When the zirconium nickel silicide ZrNiSi (No. 139) is calculated with PBEsol, the ΔE_f is -0.90 eV/atom.
When Ga3NAsSb (No. 44) is calculated with LDA (remark: doubtful: it includes the strain energy of another functional's geometry), the ΔE_f is -0.08 eV/atom.
When WTi2VC4 (R3m) is calculated with PBEsol, the ΔE_f is -0.60 eV/atom.
When HfFeNiSi2 (I-4m2) is calculated with r2SCAN, the ΔE_f is -0.60 eV/atom.
When Nb4NiInC2 (P-6m2) is calculated with r2SCAN+rVV10, the ΔE_f is -0.46 eV/atom.
We ran r2SCAN+D3(BJ) on the Mg-Rh-Sn compound Mg5Rh6Sn (No. 65) and found that its ΔE_f is -0.60 eV/atom.
We ran HSE06 on Ba2AlGa3O8 (P3) and found that its ΔE_f is -2.51 eV/atom.
We ran rVV10 on WReS3Se (No. 8) and found that its ΔE_f is -0.52 eV/atom.
When the barium lead niobium oxide BaPb2Nb2O8 (No. 160) is calculated with LDA (remark: doubtful: it includes the strain energy of another functional's geometry), the ΔE_f is -2.49 eV/atom.
We ran r2SCAN on the palladium cobalt nickel germanide PdCo2NiGe2 (No. 156) (remark: doubtful: it includes the strain energy of another functional's geometry) and found that its ΔE_f is -0.13 eV/atom.
When In2AsSb (No. 122) is calculated with LDA (remark: doubtful: it includes the strain energy of another functional's geometry), the ΔE_f is -0.13 eV/atom.
When the Sc-Mn-Bi compound Sc6MnBi2 (No. 189) is calculated with PBEsol, the ΔE_f is -0.45 eV/atom.
We ran revTPSS on Si2S3O (No. 5) and found that its ΔE_f is -1.15 eV/atom.
When a two-dimensional (2D) nanosheet of Sn2Se3Te (No. 6) (1 layer) is calculated with optB88-vdW (remark: doubtful: it includes the strain energy of another functional's geometry), the ΔE_f is -0.15 eV/atom.
We ran PET-OMat-S (machine-learned potential) on the tantalum tin selenide TaSnSe2 (No. 194) and found that its ΔE_f is -0.62 eV/atom.
We ran r2SCAN on the Cr-Co-Ir compound Cr2Co3Ir3 (No. 69) (remark: doubtful) and found that its ΔE_f is -0.09 eV/atom.